## Lu-Ag compound LuAg4 (I4/m), (1 1 0)-oriented surface, 9.4 Å film
HSE06 results
calculated energy band gap: 0.00 eV

## ordered SrYAuSe1.5S1.5 (Pm)
HSE06 results
calculated energy band gap: 1.42 eV

## Pt-Ni-Cu compound PtNi4Cu4 (I4/mmm), (1 0 0)-oriented surface, 15.2 Å film
HSE06 results
calculated energy band gap: 0.00 eV

## Ru4Al5Ge (ruthenium aluminum germanide) (Cmmm)
GGA-PBEsol results
calculated energy band gap: 0.00 eV

## InSbS (C2/m), sheet, 1 layer
HSEsol results
calculated energy band gap: 2.44 eV

## Mg2AuGaSe4 (I-42m), (100) surface, 14.8 Å film
HSE06 results
calculated energy band gap: 2.01 eV

## Mn2SnS6 (manganese tin sulfide) (C2/m), nanosheet, 1 layer
PBEsol+SOC results
calculated energy band gap: 0.27 eV

## MnPdTe4 (manganese palladium telluride) (P2/m)
HSE06 results
calculated energy band gap: 0.00 eV

## GeTe2 (1 1 0) (I-42d), 10.3 Å film
HSE12 results
calculated energy band gap: 1.02 eV
experiment: GeTe2 (phase not stated): optical gap 0.84 eV (film, annealed at 80 °C, partly crystallised, Tauc plot)

## Au3Ag6In2 (C2/m)
HSE12s results
calculated energy band gap: 0.00 eV

## Ba2YS3 (barium yttrium sulfide) (C2/m)
r²SCAN results
calculated energy band gap: 0.00 eV

## RbK2Nb3O9 (rubidium potassium niobium oxide) (P3m1)
MVS results
calculated energy band gap: 3.15 eV

## Sc2Pt2In (P4/mbm)
r²SCAN results
calculated energy band gap: 0.00 eV

## Ce-Ru-Al compound Ce2Ru2Al (Cmce)
HSEsol results
calculated energy band gap: 0.00 eV

## MgYCu (P-62m)
HSE06 results
calculated energy band gap: 0.00 eV

## Sc-Hf-Ir compound Sc2HfIr2 (P-3m1), (11-20)-oriented surface, 6.7 Å film
GGA-PBEsol results
calculated energy band gap: 0.00 eV